At the r²SCAN on HSE06 geometries level, Mn on Zr's site in monoclinic ZrO2 (P21/c) (charge +1, spin 2, about C1 symmetry, nucleus: O with 1 Mn at 1.89 Å and 3 Zr at 2.19 to 2.32 Å, 1.89 Å from the atom with the most spin) (remark: in a test radical the isotropic part was over 25% off the all-electron value) shows a ¹⁷O isotropic hyperfine coupling constant of 0.74 MHz and an anisotropic ¹⁷O hyperfine coupling constant b (A∥ = a + 2b) of 2.47 MHz.
At the r²SCAN on HSE06 geometries level, an Os-on-Sn substitution (OsSn) in rutile stannic oxide (charge +1, spin 3/2, about D2h symmetry, nucleus: O with 1 Os at 1.98 Å and 2 Sn at 2.12 Å, 1.98 Å from the atom with the most spin, mean of 2 alike) (remark: in a test radical the isotropic part was over 25% off the all-electron value) shows a ¹⁷O isotropic hyperfine coupling constant of -4.45 MHz and an anisotropic ¹⁷O hyperfine coupling constant b (A∥ = a + 2b) of -3.84 MHz.
At the HSE06 hybrid DFT level, the Ti–Zr complex (TiHf–ZrHf) in m-hafnia (charge -2, spin 1, about C1 symmetry, nucleus: O with 3 Hf at 2.09 to 2.18 Å and 1 Ti at 2.29 Å, 2.29 Å from the atom with the most spin) shows a ¹⁷O isotropic hyperfine coupling constant of 1.75 MHz, an anisotropic ¹⁷O hyperfine coupling constant b (A∥ = a + 2b) of 0.47 MHz, a ¹⁷O quadrupolar coupling constant C_Q of -0.56 MHz, an electric field gradient asymmetry parameter of 0.83, a spin density integrated over the atom's Voronoi cell of 0.028 electrons and an integrated s spin density inside the atomic PAW sphere of -0.001 electrons.
According to PBEsol on HSE06 geometries, the Ge–Na complex (Ge_Si–Naᵢ) in α-quartz silicon dioxide (P3₂21) (charge 0, spin 1/2, about C1 symmetry, nucleus: O with 2 Si at 1.61 Å, 3.63 Å from the atom with the most spin) (remark: this charge is never the stable one) has a ¹⁷O isotropic hyperfine coupling constant of -7.63 MHz, an anisotropic ¹⁷O hyperfine coupling constant b (A∥ = a + 2b) of -0.82 MHz, a ¹⁷O quadrupolar coupling constant C_Q of -5.19 MHz and a spin density integrated over the atom's Voronoi cell of 0.019 electrons.
According to HSE06 hybrid DFT, the Li–vacancy complex (LiMg–VO) in cubic MgO (magnesia) (Fm-3m) (charge 0, spin 1/2, about C4v symmetry, nucleus: O with 6 Mg at 2.09 to 2.11 Å, 6.33 Å from the atom with the most spin, mean of 4 alike) has a ¹⁷O isotropic hyperfine coupling constant of -1.19 MHz, an anisotropic ¹⁷O hyperfine coupling constant b (A∥ = a + 2b) of -0.12 MHz, a ¹⁷O quadrupolar coupling constant C_Q of -0.07 MHz and a spin density integrated over the atom's Voronoi cell of 0.001 electrons.
At the DD-PBE0 on HSE06 geometries level, a W-on-Ti substitution (WTi) in antiferrodistortive STO (charge +1, spin 1/2, about C1 symmetry, nucleus: O with 1 W at 1.94 Å, 1 Ti at 2.03 Å and 2 Sr at 2.73 to 2.77 Å, 1.94 Å from the atom with the most spin) (remark: some of the distortion may be the host's own) shows a ¹⁷O isotropic hyperfine coupling constant of 1.40 MHz, an anisotropic ¹⁷O hyperfine coupling constant b (A∥ = a + 2b) of -4.05 MHz, a ¹⁷O quadrupolar coupling constant C_Q of -1.53 MHz and a spin density integrated over the atom's Voronoi cell of 0.035 electrons.
At the PBEsol on HSE06 geometries level, a vanadium-on-La substitution in A-type lanthana (charge +1, spin 1/2, about Cs symmetry, nucleus: O with 1 V at 1.83 Å and 3 La at 2.41 Å, 1.83 Å from the atom with the most spin) shows a ¹⁷O isotropic hyperfine coupling constant of 1.79 MHz, an anisotropic ¹⁷O hyperfine coupling constant b (A∥ = a + 2b) of -9.46 MHz, a ¹⁷O quadrupolar coupling constant C_Q of -2.35 MHz and a spin density integrated over the atom's Voronoi cell of 0.045 electrons.
According to PBEsol on HSE06 geometries, Ta on Ga's site in β-Ga2O3 (C2/m) (charge +1, spin 1/2, on the Ga site with 6 O at a mean 2.00 Å, about Cs symmetry, nucleus: O with 2 Ga at 1.85 to 1.97 Å and 1 Ta at 2.01 Å, 2.01 Å from the atom with the most spin, mean of 2 alike) (remark: sensitive to the k-mesh) has a ¹⁷O isotropic hyperfine coupling constant of -6.70 MHz, an anisotropic ¹⁷O hyperfine coupling constant b (A∥ = a + 2b) of -2.87 MHz and a spin density integrated over the atom's Voronoi cell of 0.036 electrons.
At the r²SCAN on HSE06 geometries level, the Ca–Si complex (CaY–SiY) in cubic yttria (Ia-3) (charge -1, spin 1/2, on the Y site with 6 O at a mean 2.28 Å and the Y site with 6 O at a mean 2.28 Å, about C1 symmetry, nucleus: O with 1 Si at 1.66 Å and 3 Y at 2.52 to 2.68 Å, 2.66 Å from the atom with the most spin) (remark: this charge is never the stable one; in a test radical the isotropic part was over 25% off the all-electron value) shows a ¹⁷O isotropic hyperfine coupling constant of -34.5 MHz and an anisotropic ¹⁷O hyperfine coupling constant b (A∥ = a + 2b) of -2.05 MHz.
At the HSE06 hybrid DFT level, the Al–N complex (AlGe–NO) in argutite (germania) (charge +1, spin 1/2, about C1 symmetry, nucleus: O with 3 Ge at 1.85 to 1.92 Å, 2.5 Å from the atom with the most spin) (remark: this charge is never the stable one) shows a ¹⁷O isotropic hyperfine coupling constant of -5.05 MHz, an anisotropic ¹⁷O hyperfine coupling constant b (A∥ = a + 2b) of -3.22 MHz, a ¹⁷O quadrupolar coupling constant C_Q of 7.79 MHz, an electric field gradient asymmetry parameter of 0.08, a spin density integrated over the atom's Voronoi cell of 0.015 electrons and an integrated s spin density inside the atomic PAW sphere of 0.001 electrons.
At the r²SCAN on HSE06 geometries level, the C–Ta complex (CO–TaHf) in ordered Hf₀.₅Zr₀.₅O₂ (Pc) (polar orthorhombic phase, Hf and Zr in alternate (001) planes, charge 0, spin 1/2, on the O site with 2 Hf and 1 Zr at a mean 2.11 Å, about C1 symmetry, nucleus: O with 1 Hf at 2.13 Å, 2 Zr at 2.15 to 2.28 Å and 1 Ta at 2.21 Å, 2.73 Å from the atom with the most spin) (remark: this charge is never the stable one; in a test radical the isotropic part was over 25% off the all-electron value) shows a ¹⁷O isotropic hyperfine coupling constant of -24.6 MHz and an anisotropic ¹⁷O hyperfine coupling constant b (A∥ = a + 2b) of -6.56 MHz.
According to HSE06 hybrid DFT, interstitial H next to interstitial H in θ-Al2O3 (C2/m) (charge +1, spin 1/2, about C1 symmetry, nucleus: O with 3 Al at 1.77 to 1.87 Å, 2.19 Å from the atom with the most spin) (remark: this charge is never the stable one) has a ¹⁷O isotropic hyperfine coupling constant of -40.5 MHz, an anisotropic ¹⁷O hyperfine coupling constant b (A∥ = a + 2b) of -7.87 MHz, a ¹⁷O quadrupolar coupling constant C_Q of 2.95 MHz, an electric field gradient asymmetry parameter of 0.11, a spin density integrated over the atom's Voronoi cell of 0.044 electrons and an integrated s spin density inside the atomic PAW sphere of 0.005 electrons.